Relaxed structures from a DFT study of the reaction SnCl4(g) → SnCl3* + Cl* (dissociative adsorption; SnCl3 goes to the Sn atom and Cl to the Ge atom) at neighbouring atoms of two dimers in one row (bare Ge and bare Sn) on otherwise H-covered Ge(001)-2×1

They can include metastable forms and reference structures, such as a clean host or a free molecule. Learned potentials proposed many of the starting structures, and made any amorphous part.

A slab (Ge111H46Sn), relaxed in r2SCAN+rVV10 with the first 64 atoms held:
158
Lattice="16.001 0 0 0 16.001 0 0 0 30" pbc="T T F"
H 2 0.829 6
H 6 0.829 6
H 10.001 0.829 6
H 14.001 0.829 6
H 2 3.171 6
H 6 3.171 6
H 10.001 3.171 6
H 14.001 3.171 6
H 2 4.829 6
H 6 4.829 6
H 10.001 4.829 6
H 14.001 4.829 6
H 2 7.171 6
H 6 7.171 6
H 10.001 7.171 6
H 14.001 7.171 6
H 2 8.83 6
H 6 8.83 6
H 10.001 8.83 6
H 14.001 8.83 6
H 2 11.172 6
H 6 11.172 6
H 10.001 11.172 6
H 14.001 11.172 6
H 2 12.83 6
H 6 12.83 6
H 10.001 12.83 6
H 14.001 12.83 6
H 2 15.172 6
H 6 15.172 6
H 10.001 15.172 6
H 14.001 15.172 6
Ge 2 2 7
Ge 6 2 7
Ge 10.001 2 7
Ge 14.001 2 7
Ge 2 6 7
Ge 6 6 7
Ge 10.001 6 7
Ge 14.001 6 7
Ge 2 10.001 7
Ge 6 10.001 7
Ge 10.001 10.001 7
Ge 14.001 10.001 7
Ge 2 14.001 7
Ge 6 14.001 7
Ge 10.001 14.001 7
Ge 14.001 14.001 7
Ge 0 2 8.414
Ge 4 2 8.414
Ge 8.001 2 8.414
Ge 12.001 2 8.414
Ge 0 6 8.414
Ge 4 6 8.414
Ge 8.001 6 8.414
Ge 12.001 6 8.414
Ge 0 10.001 8.414
Ge 4 10.001 8.414
Ge 8.001 10.001 8.414
Ge 12.001 10.001 8.414
Ge 0 14.001 8.414
Ge 4 14.001 8.414
Ge 8.001 14.001 8.414
Ge 12.001 14.001 8.414
Ge 4.036 0 9.823
Ge 7.975 -0.001 9.828
Ge 15.972 0.001 9.821
Ge 4.023 3.998 9.814
Ge 7.962 4.001 9.817
Ge 12.038 4.003 9.82
Ge 15.972 3.999 9.818
Ge 4.031 8.001 9.818
Ge 7.975 8.003 9.826
Ge 12.043 8.003 9.823
Ge 15.975 8.001 9.819
Ge 4.03 12.003 9.821
Ge 7.96 11.999 9.828
Ge 12.023 11.994 9.836
Ge 15.967 12.002 9.821
Ge 12.027 15.999 9.829
Ge 2.003 -0.002 11.146
Ge 1.999 3.997 11.149
Ge 9.997 3.982 11.135
Ge 2.003 8.003 11.149
Ge 1.999 12.005 11.145
Ge 10.011 8.02 11.156
Ge 9.981 12.009 11.172
Ge 10 15.974 11.169
Ge 5.988 3.984 11.303
Ge 14.009 3.994 11.315
Ge 6.001 8.008 11.311
Ge 14.012 8.006 11.319
Ge 5.99 12.021 11.324
Ge 14.005 12.009 11.322
Ge 6.004 15.993 11.323
Ge 14.005 15.998 11.315
Ge 2.003 1.997 12.511
Ge 10.005 1.993 12.508
Ge 2.003 6 12.507
Ge 10.033 6.003 12.491
Ge 2.004 10.005 12.507
Ge 2.004 14.002 12.513
Ge 10.035 9.999 12.572
Ge 9.983 13.984 12.567
Ge 5.968 5.991 12.743
Ge 6.001 1.999 12.778
Ge 14.007 1.996 12.778
Ge 14.028 5.997 12.766
Ge 5.992 10.008 12.768
Ge 14.021 10.007 12.777
Ge 6.034 14.012 12.807
Ge 13.995 14.008 12.787
Ge 8.078 5.925 14.029
Ge 0.122 1.997 14.071
Ge 3.885 1.996 14.071
Ge 8.121 1.999 14.063
Ge 11.89 1.987 14.065
Ge 0.129 6.001 14.073
Ge 3.879 5.997 14.07
Ge 11.919 5.982 14.057
Ge 0.129 10.007 14.07
Ge 3.884 10.01 14.064
Ge 11.941 10.08 14.113
Ge 8.057 10.182 14.127
Ge 0.118 14.002 14.066
Ge 3.894 14.003 14.062
Ge 11.891 13.976 14.093
Ge 8.119 13.928 14.15
Ge 8.85 8.044 14.878
Ge 0.756 3.997 15.331
Ge 3.251 3.995 15.331
Ge 8.788 3.982 15.331
Ge 11.278 3.994 15.326
Ge 0.763 8.005 15.328
Ge 3.259 8.006 15.324
Ge 11.323 8.016 15.271
Ge 0.759 12.007 15.331
Ge 3.254 12.009 15.329
Ge 0.756 15.998 15.332
Ge 3.251 15.996 15.331
Ge 8.74 15.998 15.311
Ge 11.241 15.994 15.325
Ge 11.3 12.026 15.455
Sn 8.593 12.04 16.034
H 12.192 12.019 16.717
H 0.219 0 16.773
H 3.787 0.001 16.772
H 8.234 0.05 16.765
H 11.777 0.024 16.768
H 0.221 4.001 16.774
H 3.789 4.004 16.772
H 8.224 4.038 16.76
H 11.8 4.011 16.773
H 0.233 8.001 16.772
H 3.8 8.002 16.764
H 11.603 7.963 16.783
H 0.222 12 16.773
H 3.794 12.001 16.769

A slab (Cl4Ge111H46Sn2), relaxed in r2SCAN+rVV10 with the first 64 atoms held:
163
Lattice="16.001 0 0 0 16.001 0 0 0 30" pbc="T T F"
H 2 0.829 6
H 6 0.829 6
H 10.001 0.829 6
H 14.001 0.829 6
H 2 3.171 6
H 6 3.171 6
H 10.001 3.171 6
H 14.001 3.171 6
H 2 4.829 6
H 6 4.829 6
H 10.001 4.829 6
H 14.001 4.829 6
H 2 7.171 6
H 6 7.171 6
H 10.001 7.171 6
H 14.001 7.171 6
H 2 8.83 6
H 6 8.83 6
H 10.001 8.83 6
H 14.001 8.83 6
H 2 11.172 6
H 6 11.172 6
H 10.001 11.172 6
H 14.001 11.172 6
H 2 12.83 6
H 6 12.83 6
H 10.001 12.83 6
H 14.001 12.83 6
H 2 15.172 6
H 6 15.172 6
H 10.001 15.172 6
H 14.001 15.172 6
Ge 2 2 7
Ge 6 2 7
Ge 10.001 2 7
Ge 14.001 2 7
Ge 2 6 7
Ge 6 6 7
Ge 10.001 6 7
Ge 14.001 6 7
Ge 2 10.001 7
Ge 6 10.001 7
Ge 10.001 10.001 7
Ge 14.001 10.001 7
Ge 2 14.001 7
Ge 6 14.001 7
Ge 10.001 14.001 7
Ge 14.001 14.001 7
Ge 0 2 8.414
Ge 4 2 8.414
Ge 8.001 2 8.414
Ge 12.001 2 8.414
Ge 0 6 8.414
Ge 4 6 8.414
Ge 8.001 6 8.414
Ge 12.001 6 8.414
Ge 0 10.001 8.414
Ge 4 10.001 8.414
Ge 8.001 10.001 8.414
Ge 12.001 10.001 8.414
Ge 0 14.001 8.414
Ge 4 14.001 8.414
Ge 8.001 14.001 8.414
Ge 12.001 14.001 8.414
Ge 4.028 0.002 9.818
Ge 7.972 -0.001 9.827
Ge 12.033 -0.001 9.821
Ge 15.977 0.002 9.816
Ge 4.029 3.999 9.821
Ge 7.965 4.001 9.824
Ge 12.037 3.999 9.815
Ge 15.973 4 9.82
Ge 4.026 7.998 9.821
Ge 7.968 8.003 9.829
Ge 12.03 8.002 9.823
Ge 15.977 7.998 9.818
Ge 4.03 12 9.826
Ge 7.965 11.999 9.829
Ge 12.028 12.002 9.827
Ge 15.971 12 9.822
Ge 2.002 -0.001 11.15
Ge 2 3.998 11.149
Ge 10.007 3.995 11.136
Ge 2.001 7.998 11.156
Ge 10.001 8.014 11.161
Ge 2 11.996 11.154
Ge 9.995 12.009 11.161
Ge 10.006 15.995 11.155
Ge 5.993 0.01 11.314
Ge 14.01 0.007 11.304
Ge 5.993 3.999 11.323
Ge 14.002 3.995 11.311
Ge 5.991 7.993 11.319
Ge 14.007 7.993 11.304
Ge 5.997 11.998 11.334
Ge 14.001 12.005 11.316
Ge 2.003 1.998 12.512
Ge 10.007 2.003 12.506
Ge 2.003 5.994 12.514
Ge 10.01 5.996 12.501
Ge 2.005 9.997 12.521
Ge 10 10.017 12.543
Ge 2.001 13.999 12.511
Ge 10 14.001 12.54
Ge 5.996 2.003 12.789
Ge 14.009 1.998 12.774
Ge 5.973 5.997 12.79
Ge 14.007 5.994 12.765
Ge 5.954 9.984 12.791
Ge 14.017 9.989 12.756
Ge 5.976 14.016 12.777
Ge 14.018 14.018 12.763
Ge 8.112 5.939 14.042
Ge 0.119 1.998 14.068
Ge 3.877 2 14.081
Ge 8.126 2.023 14.063
Ge 11.893 1.998 14.061
Ge 0.11 5.99 14.059
Ge 3.866 5.999 14.1
Ge 11.895 5.982 14.06
Ge 8.069 9.95 14.073
Ge 0.112 10 14.062
Ge 3.86 9.983 14.118
Ge 11.923 10.003 14.066
Ge 0.119 14.002 14.068
Ge 3.871 13.997 14.082
Ge 11.921 14.022 14.065
Ge 8.082 14.107 14.071
Ge 8.811 7.945 15.237
Ge 0.748 -0.001 15.333
Ge 3.243 -0.001 15.339
Ge 11.26 0.009 15.338
Ge 8.765 0.059 15.346
Ge 0.744 3.997 15.331
Ge 3.239 3.994 15.35
Ge 8.773 3.99 15.346
Ge 11.263 3.992 15.332
Ge 0.713 7.993 15.317
Ge 11.311 7.992 15.334
Ge 0.74 11.999 15.329
Ge 3.197 7.982 15.364
Ge 3.237 12.001 15.353
Ge 11.476 12.011 15.371
Sn 8.822 12.036 15.48
H 0.155 7.991 16.75
H 8.222 0.042 16.781
H 11.801 0.017 16.777
H 0.192 3.997 16.767
H 3.76 3.983 16.793
H 8.239 3.993 16.782
H 11.809 4.001 16.769
H 3.658 7.951 16.819
H 11.77 7.985 16.8
H 0.189 11.999 16.764
H 3.757 12.024 16.797
H 12.11 12.006 16.768
H 0.204 15.999 16.77
H 3.778 15.999 16.78
Cl 5.862 9.717 17.387
Cl 6.054 6.071 17.536
Sn 7.445 7.978 17.471
Cl 8.282 12.211 17.773
Cl 8.405 8.086 19.589

A slab (Cl4Ge111H46Sn2), relaxed in r2SCAN+rVV10 with the first 64 atoms held:
163
Lattice="16.001 0 0 0 16.001 0 0 0 30" pbc="T T F"
H 2 0.829 6
H 6 0.829 6
H 10.001 0.829 6
H 14.001 0.829 6
H 2 3.171 6
H 6 3.171 6
H 10.001 3.171 6
H 14.001 3.171 6
H 2 4.829 6
H 6 4.829 6
H 10.001 4.829 6
H 14.001 4.829 6
H 2 7.171 6
H 6 7.171 6
H 10.001 7.171 6
H 14.001 7.171 6
H 2 8.83 6
H 6 8.83 6
H 10.001 8.83 6
H 14.001 8.83 6
H 2 11.172 6
H 6 11.172 6
H 10.001 11.172 6
H 14.001 11.172 6
H 2 12.83 6
H 6 12.83 6
H 10.001 12.83 6
H 14.001 12.83 6
H 2 15.172 6
H 6 15.172 6
H 10.001 15.172 6
H 14.001 15.172 6
Ge 2 2 7
Ge 6 2 7
Ge 10.001 2 7
Ge 14.001 2 7
Ge 2 6 7
Ge 6 6 7
Ge 10.001 6 7
Ge 14.001 6 7
Ge 2 10.001 7
Ge 6 10.001 7
Ge 10.001 10.001 7
Ge 14.001 10.001 7
Ge 2 14.001 7
Ge 6 14.001 7
Ge 10.001 14.001 7
Ge 14.001 14.001 7
Ge 0 2 8.414
Ge 4 2 8.414
Ge 8.001 2 8.414
Ge 12.001 2 8.414
Ge 0 6 8.414
Ge 4 6 8.414
Ge 8.001 6 8.414
Ge 12.001 6 8.414
Ge 0 10.001 8.414
Ge 4 10.001 8.414
Ge 8.001 10.001 8.414
Ge 12.001 10.001 8.414
Ge 0 14.001 8.414
Ge 4 14.001 8.414
Ge 8.001 14.001 8.414
Ge 12.001 14.001 8.414
Ge 4.024 0.002 9.816
Ge 15.971 0.001 9.822
Ge 4.029 4.001 9.821
Ge 7.967 4 9.821
Ge 12.037 4.001 9.819
Ge 15.973 3.999 9.82
Ge 4.024 7.997 9.818
Ge 7.973 8.002 9.827
Ge 12.031 8 9.826
Ge 15.971 8 9.822
Ge 4.03 12.001 9.824
Ge 7.967 12 9.825
Ge 12.032 12.001 9.827
Ge 15.971 12.002 9.822
Ge 7.974 15.999 9.826
Ge 12.036 15.999 9.822
Ge 10.003 3.995 11.138
Ge 1.999 0 11.151
Ge 2.001 4 11.151
Ge 1.998 8 11.153
Ge 10.003 8.005 11.165
Ge 1.999 12.001 11.153
Ge 9.997 12.006 11.156
Ge 10.01 15.993 11.154
Ge 5.99 0.012 11.304
Ge 14.004 0.001 11.32
Ge 5.997 3.999 11.319
Ge 14.007 3.994 11.315
Ge 5.992 7.988 11.308
Ge 14.003 7.997 11.319
Ge 6 12.002 11.325
Ge 14.004 12.006 11.322
Ge 2.001 2 12.514
Ge 10.011 2 12.503
Ge 2 6 12.514
Ge 10.005 5.99 12.513
Ge 2 10 12.516
Ge 10.01 10.013 12.535
Ge 1.999 14.001 12.515
Ge 10.004 13.996 12.535
Ge 5.995 2.001 12.779
Ge 14.004 2 12.784
Ge 5.984 5.998 12.785
Ge 14.012 5.991 12.774
Ge 5.962 9.981 12.766
Ge 14.015 10 12.775
Ge 5.972 14.02 12.766
Ge 14.006 14.009 12.785
Ge 8.123 2.021 14.046
Ge 8.072 9.946 14.045
Ge 8.078 14.112 14.042
Ge 0.12 2 14.074
Ge 3.881 2 14.076
Ge 11.885 2.003 14.072
Ge 8.108 5.939 14.07
Ge 0.12 5.998 14.075
Ge 3.874 6.002 14.083
Ge 11.896 5.972 14.06
Ge 0.121 10.001 14.076
Ge 3.87 9.996 14.088
Ge 11.913 10.014 14.085
Ge 0.12 14.002 14.076
Ge 3.875 14.002 14.08
Ge 11.898 14.005 14.094
Ge 8.803 7.961 15.248
Ge 0.753 0.001 15.337
Ge 3.248 0.003 15.34
Ge 11.245 0.011 15.341
Ge 8.75 0.057 15.333
Ge 0.753 3.999 15.337
Ge 3.248 3.999 15.341
Ge 0.747 7.999 15.337
Ge 11.307 7.985 15.306
Ge 0.758 12.002 15.338
Ge 3.255 12.001 15.348
Ge 8.755 3.973 15.351
Ge 11.248 3.993 15.352
Ge 3.241 7.997 15.352
Ge 11.418 12.006 15.426
Sn 8.737 12.032 15.462
H 0.214 0.002 16.777
H 3.785 0.004 16.78
H 8.194 0.036 16.763
H 11.774 0.021 16.784
H 8.177 3.941 16.768
H 0.212 3.998 16.776
H 3.786 4 16.78
H 11.794 4 16.787
H 0.201 7.998 16.774
H 3.774 7.996 16.79
H 11.767 7.966 16.77
H 0.213 12 16.776
H 3.793 12.001 16.785
H 12.065 12.004 16.816
Cl 7.595 12.055 17.529
Sn 8.364 8.05 17.827
Cl 6.232 8.483 18.676
Cl 8.98 5.993 18.78
Cl 9.847 9.545 18.855

A slab (Cl4Ge111H46Sn2), relaxed in r2SCAN+rVV10 with the first 64 atoms held:
163
Lattice="16.001 0 0 0 16.001 0 0 0 30" pbc="T T F"
H 2 0.829 6
H 6 0.829 6
H 10.001 0.829 6
H 14.001 0.829 6
H 2 3.171 6
H 6 3.171 6
H 10.001 3.171 6
H 14.001 3.171 6
H 2 4.829 6
H 6 4.829 6
H 10.001 4.829 6
H 14.001 4.829 6
H 2 7.171 6
H 6 7.171 6
H 10.001 7.171 6
H 14.001 7.171 6
H 2 8.83 6
H 6 8.83 6
H 10.001 8.83 6
H 14.001 8.83 6
H 2 11.172 6
H 6 11.172 6
H 10.001 11.172 6
H 14.001 11.172 6
H 2 12.83 6
H 6 12.83 6
H 10.001 12.83 6
H 14.001 12.83 6
H 2 15.172 6
H 6 15.172 6
H 10.001 15.172 6
H 14.001 15.172 6
Ge 2 2 7
Ge 6 2 7
Ge 10.001 2 7
Ge 14.001 2 7
Ge 2 6 7
Ge 6 6 7
Ge 10.001 6 7
Ge 14.001 6 7
Ge 2 10.001 7
Ge 6 10.001 7
Ge 10.001 10.001 7
Ge 14.001 10.001 7
Ge 2 14.001 7
Ge 6 14.001 7
Ge 10.001 14.001 7
Ge 14.001 14.001 7
Ge 0 2 8.414
Ge 4 2 8.414
Ge 8.001 2 8.414
Ge 12.001 2 8.414
Ge 0 6 8.414
Ge 4 6 8.414
Ge 8.001 6 8.414
Ge 12.001 6 8.414
Ge 0 10.001 8.414
Ge 4 10.001 8.414
Ge 8.001 10.001 8.414
Ge 12.001 10.001 8.414
Ge 0 14.001 8.414
Ge 4 14.001 8.414
Ge 8.001 14.001 8.414
Ge 12.001 14.001 8.414
Ge 4.029 0.002 9.819
Ge 7.972 -0.001 9.826
Ge 12.034 -0.001 9.821
Ge 15.977 0.002 9.817
Ge 4.029 3.999 9.821
Ge 7.965 4.001 9.824
Ge 12.038 3.999 9.815
Ge 15.973 4 9.82
Ge 4.025 7.998 9.821
Ge 7.968 8.003 9.829
Ge 12.029 8.003 9.824
Ge 15.977 7.999 9.818
Ge 4.031 12 9.826
Ge 7.965 11.999 9.829
Ge 12.029 12.001 9.827
Ge 15.972 12 9.822
Ge 2 3.998 11.15
Ge 10.007 3.995 11.135
Ge 2.002 15.999 11.15
Ge 2 7.998 11.156
Ge 10 8.015 11.163
Ge 2 11.996 11.154
Ge 9.995 12.009 11.161
Ge 10.006 15.997 11.154
Ge 5.994 0.009 11.314
Ge 14.01 0.007 11.305
Ge 5.993 3.998 11.322
Ge 14.002 3.995 11.312
Ge 5.991 7.993 11.32
Ge 14.007 7.994 11.305
Ge 5.998 11.999 11.334
Ge 14.001 12.004 11.317
Ge 2.003 1.998 12.512
Ge 10.007 2.003 12.507
Ge 2.003 5.994 12.515
Ge 10.011 5.995 12.499
Ge 2.004 9.997 12.521
Ge 9.997 10.019 12.547
Ge 2.002 13.999 12.512
Ge 10.003 14.001 12.538
Ge 5.996 2.002 12.789
Ge 14.009 1.998 12.774
Ge 5.973 5.996 12.789
Ge 14.007 5.995 12.766
Ge 5.955 9.984 12.79
Ge 14.016 9.99 12.758
Ge 5.977 14.016 12.777
Ge 14.019 14.017 12.764
Ge 8.112 5.935 14.039
Ge 0.119 1.997 14.069
Ge 3.877 2 14.08
Ge 8.125 2.021 14.063
Ge 11.893 1.999 14.061
Ge 0.11 5.99 14.06
Ge 3.866 5.998 14.1
Ge 11.894 5.982 14.06
Ge 8.067 9.949 14.08
Ge 0.112 10 14.063
Ge 3.86 9.984 14.116
Ge 11.921 10.004 14.068
Ge 0.12 14.002 14.069
Ge 3.872 13.997 14.083
Ge 11.92 14.02 14.066
Ge 8.084 14.104 14.065
Ge 8.809 7.94 15.236
Ge 0.749 -0.001 15.333
Ge 3.244 -0.001 15.34
Ge 11.26 0.009 15.337
Ge 8.765 0.055 15.345
Ge 0.743 3.996 15.332
Ge 8.774 3.988 15.343
Ge 11.263 3.991 15.332
Ge 0.715 7.993 15.318
Ge 11.309 7.991 15.335
Ge 0.742 11.999 15.33
Ge 3.238 3.993 15.35
Ge 3.199 7.983 15.363
Ge 3.239 12 15.353
Ge 11.471 12.011 15.375
Sn 8.815 12.039 15.487
H 3.779 -0.001 16.781
H 8.22 0.038 16.779
H 11.799 0.017 16.776
H 0.192 3.997 16.767
H 3.759 3.981 16.794
H 8.241 3.995 16.781
H 11.808 4.002 16.769
H 0.159 7.991 16.751
H 3.663 7.955 16.818
H 11.765 7.984 16.802
H 0.191 11.999 16.766
H 3.761 12.02 16.796
H 12.11 12.009 16.77
H 0.205 15.999 16.771
Cl 5.877 9.694 17.428
Cl 6.042 6.047 17.519
Sn 7.447 7.944 17.471
Cl 8.262 12.262 17.772
Cl 8.426 8.015 19.583
